Simulation summary

Within r2SCAN+U, Na4CoAuO5 (space group Cmcm) is found to have a stiffness matrix element C<sub>11</sub> of 122 GPa, a stiffness matrix element C<sub>12</sub> of 44.8 GPa, a stiffness matrix element C<sub>13</sub> of 30.9 GPa, a stiffness matrix element C<sub>22</sub> of 112 GPa, a stiffness matrix element C<sub>23</sub> of 59.0 GPa and a stiffness matrix element C<sub>33</sub> of 127 GPa.
Within r2SCAN, corundum-type Rh<sub>2</sub>O<sub>3</sub> is found to have a stiffness matrix element C<sub>11</sub> of 388 GPa, a stiffness matrix element C<sub>12</sub> of 197 GPa, a stiffness matrix element C<sub>13</sub> of 196 GPa, a stiffness matrix element C<sub>33</sub> of 318 GPa, a stiffness matrix element C<sub>44</sub> of 168 GPa and a stiffness matrix element C<sub>14</sub> of -19.6 GPa.
Sc<sub>4</sub>AsPTe<sub>2</sub> (space group P2/m) was studied in r2SCAN, where its stiffness matrix element C<sub>11</sub> equals 151 GPa, its stiffness matrix element C<sub>12</sub> equals 40.2 GPa, its stiffness matrix element C<sub>13</sub> equals 51.3 GPa, its stiffness matrix element C<sub>22</sub> equals 151 GPa, its stiffness matrix element C<sub>23</sub> equals 51.4 GPa and its stiffness matrix element C<sub>33</sub> equals 140 GPa.
LaPd2Ga (space group R-3m) was studied in r2SCAN, where its stiffness matrix element C<sub>11</sub> equals 154 GPa, its stiffness matrix element C<sub>12</sub> equals 75.9 GPa, its stiffness matrix element C<sub>13</sub> equals 67.5 GPa, its stiffness matrix element C<sub>33</sub> equals 110 GPa, its stiffness matrix element C<sub>44</sub> equals 22.0 GPa and its stiffness matrix element C<sub>14</sub> equals -2.4 GPa.
HP2-SiS<sub>2</sub> was studied in r2SCAN, where its stiffness matrix element C<sub>46</sub> equals -5.1 GPa.
FeMo<sub>2</sub>O<sub>8</sub>(O<sub>2</sub>) (space group P-1) was studied in r2SCAN+rVV10, where its stiffness matrix element C<sub>11</sub> equals 23.5 GPa, its stiffness matrix element C<sub>12</sub> equals 18.5 GPa, its stiffness matrix element C<sub>13</sub> equals 20.5 GPa, its stiffness matrix element C<sub>22</sub> equals 85.5 GPa, its stiffness matrix element C<sub>23</sub> equals 33.9 GPa and its stiffness matrix element C<sub>33</sub> equals 105 GPa.
TaNi<sub>2</sub>Ir (space group Amm2) was studied in r2SCAN, where its stiffness matrix element C<sub>44</sub> equals 131 GPa, its stiffness matrix element C<sub>55</sub> equals 83.1 GPa and its stiffness matrix element C<sub>66</sub> equals 101 GPa.
ScTa<sub>3</sub>Mn<sub>8</sub> (space group Cm) was studied in r2SCAN, where its stiffness matrix element C<sub>44</sub> equals 95.4 GPa, its stiffness matrix element C<sub>55</sub> equals 83.4 GPa, its stiffness matrix element C<sub>66</sub> equals 94.9 GPa, its stiffness matrix element C<sub>15</sub> equals 7.1 GPa, its stiffness matrix element C<sub>25</sub> equals 4.3 GPa and its stiffness matrix element C<sub>35</sub> equals 0.2 GPa.
Hf<sub>2</sub>Ir<sub>3</sub>Pt<sub>3</sub> (space group Pmmm) was studied in r2SCAN, where its stiffness matrix element C<sub>44</sub> equals 186 GPa, its stiffness matrix element C<sub>55</sub> equals 183 GPa and its stiffness matrix element C<sub>66</sub> equals 184 GPa.
Within r2SCAN+rVV10, CsNaZnS<sub>2</sub> (space group C2/c) (remark: elastically unstable) is found to have a stiffness matrix element C<sub>46</sub> of 10.4 GPa.
Tb<sub>3</sub>In<sub>5</sub>S<sub>12</sub> (space group P2<sub>1</sub>/m) was studied in r2SCAN, where its stiffness matrix element C<sub>46</sub> equals -2.8 GPa.
Within r2SCAN, LaNi<sub>4</sub>Zn (space group Cmmm) is found to have a stiffness matrix element C<sub>11</sub> of 208 GPa, a stiffness matrix element C<sub>12</sub> of 95.2 GPa, a stiffness matrix element C<sub>13</sub> of 100 GPa, a stiffness matrix element C<sub>22</sub> of 198 GPa, a stiffness matrix element C<sub>23</sub> of 85.0 GPa and a stiffness matrix element C<sub>33</sub> of 244 GPa.